Na2CdSiSe4 (space group I-4), (100) surface plane, 13.4 Å slab / hybrid DFT (HSE06) / computed band gap 2.9 eV
TiSiNbGe3 (space group C2), (100) surface plane, 8.6 Å slab / hybrid DFT (HSE06) / computed band gap 0.0 eV
RuIr3 (space group R-3m) / rMS-RPBEl / computed band gap 0.0 eV
In3Se4 (space group R-3m), sheet, 1 layer / HSE06+D3(BJ) / computed band gap 0.0 eV; vs measured: In3Se4 (phase not stated): optical gap = 0.55 eV (approximate, self-doped n-type)
ordered MoS1.2Se0.8 (space group Cm), atomically thin sheet, 1L / HSE06+D3(BJ) / computed band gap 2.0 eV
MgCu3Zn2, film, in (10-10) orientation,, t ≈ 11 Å, outermost Cu atoms replaced with Ni / hybrid DFT (HSE06) / computed band gap 0.0 eV
La3RhAg2In3 (space group P-62m) / DFT (r2SCAN) / computed band gap 0.0 eV
Ga3Al2N2P3 (space group Cm), (010) surface plane, 3.6 Å slab / DFT-PBEsol / computed band gap 2.3 eV
RbCdBiCl6 (space group P312) / hybrid DFT (HSE06) / computed band gap 5.0 eV
Mg3ZnAl (space group C2/m), (110) surface plane, 8.4 Å slab / HISS / computed band gap 0.0 eV
Au (gold) (space group Fm-3m), (0001) surface plane, 9.8 Å slab / DFT-PBEsol / computed band gap 0.0 eV; vs measured: bulk Au (Fm-3m): band gap = 0 eV (a metal, no gap)
YNb2B6, (10-10) film, about 14 Å thick ({11-20} on the underlying hexagonal axes), with Ta for the outermost Nb / DFT-PBEsol / computed band gap 0.0 eV
Ca4AlGa3O10 (space group C2) / hybrid DFT (HSE06) / computed band gap 4.4 eV
elemental gallium-III (space group I4/mmm), (110) surface plane, 18.0 Å slab / hybrid DFT (HSE06) / computed band gap 0.0 eV; vs measured: bulk Ga (phase not stated): band gap = 0 eV (a metal, no gap)
Rh2CoAl, film, in (11-20) orientation,, t ≈ 8 Å, outermost Al atoms replaced with Ni / HSE12 / computed band gap 0.0 eV
SrI2 (strontium diiodide) (space group R-3m), atomically thin sheet, 1L / evGW0@r²SCAN / computed band gap 7.8 eV